Computed values

Task: estimate the r²SCAN+SOC result for holes in LaTa3O9 [P21/m] (remark: The holes are so heavy that they may hop rather than move in bands, which the calculation assumes).
Answer: Seebeck coefficient at 900 K (doping 1e+18 per cm³) 868 μV/K, Seebeck coefficient at 900 K (doping 1e+19 per cm³) 669 μV/K, Seebeck coefficient at 900 K (doping 1e+20 per cm³) 471 μV/K and Seebeck coefficient at 900 K (doping 1e+21 per cm³) 274 μV/K

Q: What does HSE06+SOC give for holes in Ag2HgSiSeS3 [Cm]?
A: The Seebeck coefficient at 900 K (doping 1e+18 per cm³) is 709 μV/K, the Seebeck coefficient at 900 K (doping 1e+19 per cm³) is 512 μV/K, the Seebeck coefficient at 900 K (doping 1e+20 per cm³) is 316 μV/K and the Seebeck coefficient at 900 K (doping 1e+21 per cm³) is 138 μV/K.